Calculated properties

Task: estimate the r2SCAN result for NpTe [Fm-3m].
Answer: volume 30.8 Å³/atom